Calculated properties

GGA-PBEsol predicts that the ordered MgS0.5Se0.5 (11-20) surface in P3m1 (8.3 Å thick layer) has an E_vac − E_CBM of 3.15 eV.